At the optB88-vdW//rev-vdW-DF2 level, the reaction COH* → CO* + H* on Al-terminated D023-ZrAl3(110) (remark: the same calculation in rev-vdW-DF2 missed its lab check) shows an activation energy from the adsorbed reactant of 0.52 eV. According to rev-vdW-DF2, the loss of H from Rh(acac)(CO)₂* to give Rh(CH₃C(O)CHC(CH₂)O)(CO)₂* and H* on Rh(211) precovered by CO at 7.3 per nm² (1.78 nm² cell, acac: acetylacetonate) (remark: this method missed its lab check on clean surfaces' barriers; the barrier may be too high, as the path starts above the reactants' lowest state) has an activation energy from the adsorbed reactant of 0.55 eV and an ETS relative to the gas-phase reactant of -1.80 eV. At the RPBE//rev-vdW-DF2 level, the reaction Hf(cyclo[C(CH2)CHCHCHCH])* → Hf* + cyclo[C(CH2)CHCHCHCH]* on Si-terminated HfSi(210) (axes b < c < a) shows an activation energy from the adsorbed reactant of 3.02 eV. At the r2SCAN+rVV10//rev-vdW-DF2 level, the reaction SiH3CH3* → SiH2CH3* + H* on Si-terminated tetragonal MoSi2(112) precovered with 3.6 (Cp) per nm² (surface cell area 1.65 nm²) (remark: the same calculation in rev-vdW-DF2 missed its lab check on clean surfaces' barriers; the layer rearranges into a higher form than its reference, and a lower one may exist; the search may have missed a lower arrangement of the layer) shows an activation energy from the adsorbed reactant of 1.04 eV, an ETS − E(separately adsorbed products) of 1.29 eV and an ETS relative to the gas-phase reactant of 0.73 eV. At the optB88-vdW//rev-vdW-DF2 level, the reaction SiH3SiH2* → SiH3* + SiH2* on Si-terminated Mo5Si3(110) (remark: the same calculation in rev-vdW-DF2 missed its lab check) shows an activation energy from the adsorbed reactant of 0.44 eV. At the rev-vdW-DF2 level, the reaction MoP* → Mo* + P* on Mo/N-terminated β-Mo2N(001) (remark: this method missed its lab check) shows an activation energy from the adsorbed reactant of 0.56 eV. At the RPBE//rev-vdW-DF2 level, the reaction HCOOH* → COOH* + H* on Ir(211) precovered with 1.6 (MeCp) per nm² (1.82 nm² cell) shows an activation energy from the adsorbed reactant of 0.18 eV and an ETS − E(separately adsorbed products) of 1.22 eV. According to RPBE//rev-vdW-DF2, the reaction Ni(iPr-amd)2* → Ni(iPr-amd)* + iPr-amd* on Ni/Si-terminated NiSi(111) precovered with 1.3 N(CH3)2 per nm² (1.54 nm² cell, iPr-amd: N,N'-diisopropylacetamidinate) (remark: the layer rearranges into a higher form than its reference, and a lower one may exist; the surface itself rearranges; DFT didn't follow the whole path; the reactant is unbound in this method, so this means little) has an activation energy from the adsorbed reactant of 0.56 eV. At the r2SCAN+rVV10//rev-vdW-DF2 level, the reaction Mo(PhEt)2* → Mo(cyclo[C(CHCH3)CHCHCHCHCH])(PhEt)* + H* on Mo(321) precovered with 9.0 NH per nm² (1.67 nm² cell, PhEt: ethylbenzene) (remark: the same calculation in rev-vdW-DF2 missed its lab check on clean surfaces' barriers; the layer rearranges into a higher form than its reference, and a lower one may exist; the search may have missed a lower arrangement of the layer) shows an activation energy from the adsorbed reactant of 1.08 eV and an ETS relative to the gas-phase reactant of 0.22 eV. According to rev-vdW-DF2, SiH₃Cl* dissociation to SiH₂Cl* + H* on the Ti₅Si₃(0001) surface exposing both Si and Ti (remark: this method missed its lab check; the program warned about an electronic state; the saddle has no imaginary mode on a rigid slab; the barrier may be too low, as DFT didn't follow the whole path; it probably has a faster way to split) has an activation energy from the adsorbed reactant of 0.33 eV. At the RPBE//rev-vdW-DF2 level, the reaction Al(CH3CH(CH2)CH3)2(Cp)* → Al(CH3CH(CH2)CH3)2* + (Cp)* on Al/Cu-terminated η2-CuAl(001) (axes b < c < a) (remark: an adsorbate's ring lies on the surface, and has nearly left its metal; the reactant is unbound in this method, so this means little; the top lies below the separated reactants or products) shows an activation energy from the adsorbed reactant of -0.01 eV. At the RPBE//rev-vdW-DF2 level, the elementary step CH₃CH(CH₃)N* + * → CH₃C(CH₃)N* + H* on Ni₂Al₃(101̄1) with Al termination shows an activation energy from the adsorbed reactant of 0.56 eV. At the optB88-vdW//rev-vdW-DF2 level, the reaction Ta((CH3)3CN)(N(CH3)2)2(NH2)* → Ta((CH3)3CN)(N(CH3)2)2(NH)* + H* on N-terminated ε-TaN(10-11) (remark: the same calculation in rev-vdW-DF2 missed its lab check) shows an activation energy from the adsorbed reactant of 1.12 eV. At the RPBE//rev-vdW-DF2 level, the reaction SiH3CH3* → SiH2CH3* + H* on Si-terminated CoSi2(111) precovered with 3.4 acac per nm² (1.49 nm² cell, acac: acetylacetonate) (remark: the surface itself rearranges; the layer has a lower arrangement that the search missed; the reactant is unbound in this method, so this means little) shows an activation energy from the adsorbed reactant of 2.21 eV. At the RPBE//rev-vdW-DF2 level, RuCl₄* → RuCl₃* + Cl* on Ru/Si-terminated RuSi(110) (CsCl-type) with 12.3 H per nm² already adsorbed (surface cell area 0.97 nm²) (remark: the surface itself rearranges; the layer rearranges into a higher form than its reference, and a lower one may exist; the saddle has no imaginary mode on a rigid slab; the reactant is unbound in this method, so this means little; the top lies below the separated reactants or products) shows an activation energy from the adsorbed reactant of -0.14 eV. According to r2SCAN+rVV10//rev-vdW-DF2, the reaction AlH3(N(CH3)3)* → AlH2(N(CH3)3)* + H* on Al-terminated θ-CuAl2(001) precovered with 1.1 iPr-amd per nm² (1.83 nm² cell, iPr-amd: N,N'-diisopropylacetamidinate) (remark: the same calculation in rev-vdW-DF2 missed its lab check on clean surfaces' barriers; the saddle is mainly another motion than the bond's breaking) has an activation energy from the adsorbed reactant of 0.65 eV and an ETS relative to the gas-phase reactant of -0.99 eV. At the r2SCAN+rVV10//rev-vdW-DF2 level, the reaction NiCl2* → NiCl* + Cl* on Al/Ni-terminated NiAl(110) precovered with 12.8 H per nm² (0.94 nm² cell) (remark: the same calculation in rev-vdW-DF2 missed its lab check on clean surfaces' barriers; the layer rearranges into a higher form than its reference, and a lower one may exist; the barrier may be too high, as the path starts above the reactants' lowest state; the saddle has no imaginary mode on a rigid slab) shows an activation energy from the adsorbed reactant of 0.50 eV. According to RPBE//rev-vdW-DF2, the reaction Al(CH3)3* → Al(CH3)2* + CH3* on Al-terminated γ-TiAl(110) precovered with 8.8 CH3 per nm² (surface cell area 1.37 nm²) (remark: the surface itself rearranges; an adsorbed state may be short-lived; it may split as it lands; the layer has a lower arrangement that the search missed; the saddle has no imaginary mode on a rigid slab; the layer rearranges into a higher form than its reference, and a lower one may exist; the search may have missed a lower arrangement of the layer; may include a further rebuilding of the surface; the layer is metastable; the reactant is unbound in this method, so this means little) has an activation energy from the adsorbed reactant of 3.88 eV. At the optB88-vdW//rev-vdW-DF2 level, the reaction CF2O* → CFO* + F* on Pt(111) (remark: the same calculation in rev-vdW-DF2 missed its lab check) shows an activation energy from the adsorbed reactant of 0.36 eV and an ETS relative to the gas-phase reactant of 0.09 eV. According to optB88-vdW//rev-vdW-DF2, the reaction Cu(vtms)* → Cu* + vtms* on Cu(111) (vtms: vinyltrimethylsilane, SiC5H12) (remark: the same calculation in rev-vdW-DF2 missed its lab check; DFT didn't follow the whole path) has an activation energy from the adsorbed reactant of 0.79 eV. According to r2SCAN+rVV10//rev-vdW-DF2, the reaction Ru(C2H5)Cp(CO)2* → Ru(C2H4)Cp(CO)2* + H* on Ru(0001) precovered with 10.1 O per nm² (surface cell area 1.59 nm²) (remark: the same calculation in rev-vdW-DF2 missed its lab check on clean surfaces' barriers) has an activation energy from the adsorbed reactant of 1.20 eV. According to rev-vdW-DF2, SiH₄* → SiH₃* + H* on Mo₃Si(110), Si-terminated, 3.0 CO nm⁻² precoverage (surface cell area 1.35 nm²) (remark: this method missed its lab check on clean surfaces' barriers) has an activation energy from the adsorbed reactant of 0.20 eV, an ETS − E(separately adsorbed products) of 0.09 eV, an ETS relative to the gas-phase reactant of -1.19 eV and a coverage-induced shift of the transition-state energy from its clean-surface value, both relative to the gas phase of 0.00 eV. At the rev-vdW-DF2 level, the dissociation of adsorbed WOCl₄ into adsorbed WOCl₃ and Cl on H-covered, Si-terminated tetragonal WSi₂(112) (7.2 H nm⁻²) (surface cell area 1.24 nm²) (remark: this method missed its lab check on clean surfaces' barriers; the layer rearranges into a higher form than its reference, and a lower one may exist; DFT didn't follow the whole path) shows an activation energy from the adsorbed reactant of 0.83 eV. According to RPBE//rev-vdW-DF2, the reaction Ti(cyclo[CCHCHCHCHCH])(C6H6)* → Ti(C6H6)* + cyclo[CCHCHCHCHCH]* on Si/Ti-terminated C54-TiSi2(131) (axes a < b < c) has an activation energy from the adsorbed reactant of 0.69 eV. At the r2SCAN+rVV10//rev-vdW-DF2 level, the reaction Al(N(CH3)2)3* → Al(N(CH3)2)2* + N(CH3)2* on Al-terminated RuAl(100) precovered with 3.1 N(CH3)2 per nm² (surface cell area 1.61 nm²) (remark: the same calculation in rev-vdW-DF2 missed its lab check on clean surfaces' barriers; the layer rearranges into a higher form than its reference, and a lower one may exist; the search may have missed a lower arrangement of the layer) shows an activation energy from the adsorbed reactant of 0.97 eV and a coverage-induced shift of the transition-state energy from its clean-surface value, both relative to the gas phase of 0.53 eV. At the rev-vdW-DF2 level, loss of one Cl from adsorbed SiClOC(CH₃)(CHC(CH₃)(O)) to adsorbed SiOC(CH₃)(CHC(CH₃)(O)) plus adsorbed Cl on Sc/Si-terminated ScSi(010) in the c < a < b setting (remark: this method missed its lab check) shows an activation energy from the adsorbed reactant of 0.05 eV. At the RPBE//rev-vdW-DF2 level, the reaction SiCH3* → CH3* + Si* on Si-terminated TaSi2(10-12) precovered with 11.8 Si per nm² (surface cell area 1.53 nm²) (remark: the surface itself rearranges; the barrier may be too high, as the path starts above the reactants' lowest state) shows an activation energy from the adsorbed reactant of 2.06 eV and an ETS − E(separately adsorbed products) of 2.45 eV. At the r2SCAN+rVV10//rev-vdW-DF2 level, the reaction Hf(CH3O)(MeCp)2(NH3)* → Hf(CH3O)(MeCp)2(NH2)* + H* on Hf/N-terminated HfN(100) (remark: the same calculation in rev-vdW-DF2 missed its lab check) shows an activation energy from the adsorbed reactant of 0.47 eV. According to rev-vdW-DF2, the reaction HCl* → Cl* + H* on Al-terminated Al3Ta(110) precovered with 9.3 C per nm² (1.4 nm² cell) (remark: this method missed its lab check on clean surfaces' barriers; the surface itself rearranges; an adsorbed state may be short-lived; the layer has a lower arrangement that the search missed; the barrier may be far too high, as the path may not begin at the reactant's lowest pose; the layer rearranges into a higher form than its reference, and a lower one may exist; the search may have missed a lower arrangement of the layer; may include a further rebuilding of the surface) has an activation energy from the adsorbed reactant of 0.50 eV. According to rev-vdW-DF2, the reaction Si2Cl6* → SiCl2SiCl3* + Cl* on Si-terminated NbSi2(10-12) precovered with 13.7 Si per nm² (1.53 nm² cell) (remark: this method missed its lab check on clean surfaces' barriers; the layer has a lower arrangement that the search missed) has an activation energy from the adsorbed reactant of 0.23 eV and an ETS relative to the gas-phase reactant of -0.38 eV. At the rev-vdW-DF2 level, the reaction Ni(CH2CHCH2)(Cp)* → Ni(Cp)* + CH2CHCH2* on Ni-terminated δ-Ni2Si(100) (axes b < a < c) precovered with 7.6 H per nm² (1.05 nm² cell) (remark: this method missed its lab check on clean surfaces' barriers; the layer rearranges into a higher form than its reference, and a lower one may exist; an adsorbate's ring lies on the surface, and has nearly left its metal; close to its periodic image, so may depend on the cell's size; a lower path may have been missed; only an estimate, as no saddle converged) shows an activation energy from the adsorbed reactant of 0.53 eV. According to r2SCAN+rVV10//rev-vdW-DF2, the surface reaction SiHCl₃(ads) → SiHCl₂(ads) + Cl(ads) on Co/Si-terminated CoSi(100) initially covered with CO at 3.4 per nm² (surface cell area 1.17 nm²) (remark: the same calculation in rev-vdW-DF2 missed its lab check on clean surfaces' barriers; an adsorbed state may be short-lived; only an estimate, as no saddle converged; the slab's lower magnetic state isn't used) has an activation energy from the adsorbed reactant of 0.34 eV.